DFT results

formula & space group & system & method & remark & result \\
\hline
transition structure for formation of HfClF$_3$ and SiF(CH$_3$)$_3$ via gas-phase ligand exchange of HfF$_4$ with SiCl(CH$_3$)$_3$ & - & singlet path & ωB97X-D3(BJ) & - & bond-breaking Hf···F distance 2.09 Å; breaking-bond Hf-F MBO 0.48; bond-breaking Si···Cl distance 2.50 Å; breaking-bond Si-Cl MBO 0.48; distance between the Hf and Cl atoms of the bond being made 2.50 Å; MBO(Hf···Cl) for the bond being formed 0.63 \\
rock-salt ZnO with 1 Be for Zn in 16 formula units & - & stress-free, space group R3m, pseudocubic axes a ≤ b ≤ c, single domain at 0 K and fixed strain & r²SCAN+rVV10 with PBEsol's Born charges and ε∞ & not checked against measurements & effective k value along c over ±1 MV/cm 21.9; field-induced polarization at 1 MV/cm along c (stiffer field polarity) 1.84 μC/cm2; stored energy per unit volume at 1 MV/cm applied along c in the stiffer sense 0.85 J/cm³; field-induced polarization at 1 MV/cm along c (softer field polarity) 1.86 μC/cm2; stored energy density at 1 MV/cm along c (softer field polarity) 0.98 J/cm³ \\
tantalum diboride & P6/mmm & added Si atom, having taken the site of one B, which it pushed off & r2SCAN & - & Si magnetic moment 0 μB; trace of the relaxation volume tensor 20.3 Å^3; minimum Si-B distance 1.93 Å \\
P substituting for Ni at the coincidence interface of Pnma NiSi(010) with two sheets of graphene & - & substituting for Ni 1.0 Å from the interface plane, one solute atom per 1.13 nm², matched at 4:21 surface cells, rotated by 12.6°, graphene strained by 2.4% and 1% & r²SCAN+rVV10 & not checked against measurements; an idealized interface, with no sites tried inside the graphene; the solute relaxes over 1 Å off that site & energy of the segregated solute minus that of the solute on a substitutional site in bulk NiSi -2.82 eV \\
a-In-Ga-O (cation ratio In:Ga = 1:2) & - & O atom (bonded to 1 In and 2 Ga at 1.82 to 2.18 Å), defect-free, quenched sample 8 & LAK on r²SCAN geometries & such values missed their lab check; a learned potential made the glass & electric quadrupole coupling constant C_Q of the O-17 nucleus 5.70 MHz \\
a-Ga-Zn-O (cation ratio Ga:Zn = 1:1) & - & O atom (bonded to 2 Ga and 2 Zn; to 2 Ga and 1 Zn without the defect; 3.68 Å from the defect) at interstitial H (charge -1; as a hydroxyl; nearest metals Zn at 2.3 Å, Zn at 2.4 Å, Ga at 2.6 Å, Zn at 2.9 Å and Ga at 2.9 Å) & HSE06 on r²SCAN geometries & such values missed their lab check; a learned potential made the glass; metals trap two of the electrons; includes a lasting rearrangement of the glass; the sign means little, as η is near 1 & electric quadrupole coupling constant C_Q of the O-17 nucleus 3.78 MHz \\
rhombohedral bismuth telluride & R$\bar{3}$m & Ta at an interstitial site & HSE06 & a lower state may be missing; spin-orbit coupling matters here, and is left out; less sure for a partly filled d or f shell; a charge may not be stable; an unsure finite-size correction; this method missed its lab check & (+4/+5) thermodynamic transition level above the valence band edge 0.16 eV; (+4/+5) thermodynamic transition level below the conduction band edge 0.70 eV \\
monoclinic HfO2 & P21/c & Se on O's site, charge +3, spin 1/2, on the O site with 3 Hf at a mean 2.08 Å, about C1 symmetry, nucleus: O with 3 Hf at 2.07 to 2.16 Å, 2.53 Å from the atom with the most spin & r²SCAN on HSE06 geometries & this charge is never the stable one; in a test radical the isotropic part was over 25% off the all-electron value & isotropic hyperfine parameter a for ¹⁷O -40.8 MHz; anisotropic part b of the ¹⁷O hyperfine interaction (A∥ = a$_{iso}$ + 2b) -18.7 MHz \\
a-In-Zn-O (cation ratio In:Zn = 1:1) & - & H atom (of a hydroxyl; nearest O at 0.986 and 1.68 Å; its O has Zn at 2.18 Å (which has 5 O), In at 2.24 Å (5 O), In at 2.25 Å (5 O)) at interstitial H (charge +1; as a hydroxyl; nearest metals Zn at 2.3 Å, Zn at 2.3 Å, Zn at 2.6 Å, In at 2.6 Å and In at 2.8 Å) & LAK on r²SCAN geometries & such values missed their lab check, which had only other elements; a learned potential made the glass & quadrupolar coupling C_Q(²H) 0.221 MHz; η$_Q$ 0.03 \\
titanium disilicide & Cmcm & randomly placed interstitial O atoms, 12.1 per 100 lattice sites & LDA on PBEsol geometries & the interstitials may not be on their most stable site; a cell changed shape, which a film might not allow & per-interstitial energy difference when begun instead on the site from a later DFT search 0.06 eV \\
hafnium silicate & I4$_1$/amd & P replacing Si adjacent to a Si-on-Hf antisite defect, in its lowest form at each charge & r2SCAN & the supercell may bias an open shell's anisotropy; not checked against measurements & dE_f/dε for biaxial strain in the (001) plane, tension positive, q = 0 44 meV/%; rate of change of the formation energy with uniaxial-stress tensile strain along [100], q = 0, lowest value over orientations -27 meV/%; strain sensitivity of the defect formation energy under [100] uniaxial tensile stress, signed maximum over orientations (q = 0) 69 meV/% \\
bilayer of GaSe-type GaInSe2 (Se-Ga-In-Se from the bottom) on GaSe-type GaInSe2 (Se-In-Ga-Se from the bottom) sliding from AbbA BccB to AbbA CaaC stacking & - & sites lettered from the bottom, anions in capitals & LDA & not checked against measurements & E$_{DW}$ (shear wall, FK model) 0.725 eV/nm; E$_{DW}$ (tensile wall, FK model) 1.194 eV/nm; Frenkel–Kontorova width of a tensile-type domain wall 5.73 nm \\
4-atom magnesium nucleus on the clean ZrN(100) surface & - & unreacted with the surface & PBEsol & the same calculation in r2SCAN+rVV10 missed its lab check; the program warned about an electronic state & energy of the heaped or upright form relative to the flat-lying form 1.52 eV \\
gas-phase protonolysis of the Cp ligand of Rh(cod)Cp by PH$_3$, forming Rh(PH$_2$)(cod) and CpH & - & cod: 1,5-cyclooctadiene & PBE0-D3(BJ)//ωB97X-D3(BJ) & the same calculation in ωB97M-V missed its lab check on activation energies; the saddle lies below the separated products & enthalpy of the singlet transition state relative to the separated reactants at 298 K 90.0 kJ/mol \\
(N$_2$)_i in amorphous In–Ga–Zn–O (In:Ga:Zn = 3:1:1) & - & mean over sites beside voids & HSE06 (relaxed in HSE06) & a learned potential made the glass; not checked against measurements; a lower hop is often missed; one hop doesn't show how mobile it is & lowest single-hop migration barrier of N$_2$ in charge state 0 2.26 eV \\
amorphous In-Ga-Zn oxide (In:Ga:Zn = 2:1:3) & - & O atom (bonded to 2 In, 1 Ga and 1 Zn; to 2 In, 1 Ga and 2 Zn without the defect; 3.17 Å from the defect) at interstitial H (charge -1; as a hydroxyl; nearest metals Zn at 2.5 Å, Ga at 2.7 Å, Zn at 2.7 Å, In at 2.9 Å and In at 2.9 Å) & r2SCAN & such values missed their lab check; a learned potential made the glass; it may ionize in a larger cell; metals trap two of the electrons, and in HSE06 such forms are almost never as stable as charge +1; includes a lasting rearrangement of the glass & electric quadrupole coupling constant C_Q of the O-17 nucleus -1.18 MHz; η$_Q$ 0.59 \\